{"formula": "VNbO₄", "sg": "I4̄m2", "xc": "DFT-LDA", "DOS near EF (about ±0.2 eV) [states/eV per atom]": 0.614, "spin polarization near the Fermi level [%]": 89.52, "largest single-site spin moment (m_max) [μ_B]": 1.308}
{"formula": "InPtZn", "sg": "Imma", "case": "-2.4% uniaxial strain parallel to [001]", "xc": "GGA-PBEsol", "DOS near EF (about ±0.2 eV) [states/eV per atom]": 0.329, "E_strain [meV/atom]": 2.468, "uniaxial stress (tension positive) [GPa]": -2.194}
{"formula": "Ag₂In", "sg": "Cm", "xc": "LAK", "DOS near EF (about ±0.2 eV) [states/eV per atom]": 0.224}
{"formula": "FeMn₂Pt", "sg": "Pmmm", "xc": "GGA-PBEsol", "remark": "not the ground state; doubtful", "DOS near EF (about ±0.2 eV) [states/eV per atom]": 1.041, "Fermi velocity averaged over the Fermi surface [10⁵ m/s]": 2.976, "spin polarization near the Fermi level [%]": 39.37, "largest single-site spin moment (m_max) [μ_B]": 1.386}
{"formula": "Au2In", "sg": "P63/mmc", "xc": "GGA-PBE", "DOS near EF (about ±0.2 eV) [states/eV per atom]": 0.238}
{"formula": "TaPtS₂Se₂", "sg": "P3̄m1", "case": "biaxially strained by -0.5% in the (0001) plane", "xc": "DFT-LDA", "DOS near EF (about ±0.2 eV) [states/eV per atom]": 0.348}
{"formula": "cubic Laves phase LuAl₂", "sg": "Fd3̄m", "case": "at the lattice parameters of ScAl₂", "xc": "r²SCAN", "DOS near EF (about ±0.2 eV) [states/eV per atom]": 0.564}
{"formula": "ordered SnS₀.₅Se₁.₅", "sg": "P3m1", "xc": "PBE+D3(BJ)", "DOS near EF (about ±0.2 eV) [states/eV per atom]": 0.399}
{"formula": "BaSc₂ZrS₄", "sg": "C2/m", "case": "biaxially strained by +1.5% in the (001) plane", "xc": "GGA-PBEsol", "DOS near EF (about ±0.2 eV) [states/eV per atom]": 0.434}
{"formula": "MnCuPtGa", "sg": "F4̄3m", "xc": "GGA-PBE", "DOS near EF (about ±0.2 eV) [states/eV per atom]": 0.477, "Fermi velocity averaged over the Fermi surface [10⁵ m/s]": 5.963, "spin polarization near the Fermi level [%]": -24.72, "largest single-site spin moment (m_max) [μ_B]": 3.617}
{"formula": "ZrNbNi₂", "sg": "Pm", "case": "-3.6% strain along the [010] axis, no transverse cell relaxation", "xc": "r²SCAN", "DOS near EF (about ±0.2 eV) [states/eV per atom]": 0.999, "Fermi velocity averaged over the Fermi surface [10⁵ m/s]": 2.168, "E_strain [meV/atom]": 17.22, "uniaxial stress (tension positive) [GPa]": -9.739}
{"formula": "MnP-type nickel monosilicide", "sg": "Pnma", "xc": "r²SCAN", "DOS near EF (about ±0.2 eV) [states/eV per atom]": 0.233}
{"formula": "NaTlTe₂", "sg": "I4̄m2", "xc": "GGA-PBEsol", "remark": "doubtful", "DOS near EF (about ±0.2 eV) [states/eV per atom]": 0.320, "Fermi velocity averaged over the Fermi surface [10⁵ m/s]": 9.980}
{"formula": "Ti2NbN3", "sg": "Immm", "case": "+2% biaxial strain in the (100) plane", "xc": "GGA-PBE", "DOS near EF (about ±0.2 eV) [states/eV per atom]": 0.453, "E_strain [meV/atom]": 13.55, "mean biaxial stress (tension positive) [GPa]": 10.67}
{"formula": "Bi₂WTe₆", "sg": "R3̄", "case": "at 1.5 GPa", "xc": "RPBE", "DOS near EF (about ±0.2 eV) [states/eV per atom]": 0.544}
{"formula": "ordered Si₁.₅Ge₀.₅C", "sg": "Imm2", "case": "biaxially strained by -1% in the (001) plane", "xc": "DFT-LDA", "DOS near EF (about ±0.2 eV) [states/eV per atom]": 0.126}
{"formula": "Co2HfGa2", "sg": "I4/mmm", "case": "-1% uniaxial strain along [001]", "xc": "GGA-PBEsol", "DOS near EF (about ±0.2 eV) [states/eV per atom]": 0.500, "E_strain [meV/atom]": 0.651, "uniaxial stress (tension positive) [GPa]": -1.419}
{"formula": "ordered PtGe₀.₅Si₀.₅", "sg": "Pmc2₁", "case": "-0.8% uniaxial strain parallel to [100]", "xc": "rVV10", "DOS near EF (about ±0.2 eV) [states/eV per atom]": 0.237}
{"formula": "CoFe", "sg": "Cmmm", "case": "-0.5% uniaxial strain parallel to [001]", "xc": "vdW-DF", "DOS near EF (about ±0.2 eV) [states/eV per atom]": 0.855, "Fermi velocity averaged over the Fermi surface [10⁵ m/s]": 3.581, "spin polarization near the Fermi level [%]": -66.89, "largest single-site spin moment (m_max) [μ_B]": 2.567, "experimental value": "unstrained CoFe (Pm-3m): ordered moment = 2.9 μB (for Fe, ordered alloy, neutron diffraction and magnetometer)"}
{"formula": "TaTi₃Si₄", "sg": "Pmmm", "case": "-1.6% uniaxial strain parallel to [100]", "xc": "SCAN", "DOS near EF (about ±0.2 eV) [states/eV per atom]": 0.518}
{"formula": "AlB2-type zirconium diboride", "sg": "P6/mmm", "xc": "rev-vdW-DF2", "DOS near EF (about ±0.2 eV) [states/eV per atom]": 0.104}
{"formula": "PdNi₂In₃", "sg": "R3m", "case": "at 4 GPa", "xc": "GGA-PBEsol", "DOS near EF (about ±0.2 eV) [states/eV per atom]": 0.557}
{"formula": "IrAuZn₂Ge₂", "sg": "R3m", "xc": "GGA-PBE", "DOS near EF (about ±0.2 eV) [states/eV per atom]": 0.402}
{"formula": "Na₆ZnSn₂", "sg": "C2/m", "case": "biaxially strained by -2.4% in the (010) plane", "xc": "PBE+D3(BJ)", "DOS near EF (about ±0.2 eV) [states/eV per atom]": 0.084}
{"formula": "WRu", "sg": "P4/mmm", "case": "at the lattice parameters of NbRu", "xc": "RPBE", "DOS near EF (about ±0.2 eV) [states/eV per atom]": 1.538, "Fermi velocity averaged over the Fermi surface [10⁵ m/s]": 3.707}
{"formula": "ordered PtGe₀.₂₅Si₀.₇₅", "sg": "Pm", "xc": "r²SCAN", "DOS near EF (about ±0.2 eV) [states/eV per atom]": 0.234}
{"formula": "TaWSe3Te", "sg": "P3m1", "xc": "rVV10", "DOS near EF (about ±0.2 eV) [states/eV per atom]": 0.497}
{"formula": "Au₃Pd", "sg": "Pmmn", "xc": "GGA-PBE", "DOS near EF (about ±0.2 eV) [states/eV per atom]": 0.288}
{"formula": "PtSTe", "sg": "P3m1", "xc": "rev-vdW-DF2", "DOS near EF (about ±0.2 eV) [states/eV per atom]": 0.419}
{"formula": "Ti₂PtZn", "sg": "P4mm", "xc": "GGA-PBE", "DOS near EF (about ±0.2 eV) [states/eV per atom]": 0.623, "Fermi velocity averaged over the Fermi surface [10⁵ m/s]": 3.190}
{"formula": "FePSe₃", "sg": "R3̄", "xc": "GGA-PBEsol", "remark": "doubtful", "DOS near EF (about ±0.2 eV) [states/eV per atom]": 0.552}
{"formula": "SnGe9", "sg": "Imm2", "case": "+0.8% uniaxial strain along [001]", "xc": "GFN1-xTB (tight binding)", "DOS near EF (about ±0.2 eV) [states/eV per atom]": 0.027, "E_strain [meV/atom]": 0.303, "uniaxial stress (tension positive) [GPa]": 0.505}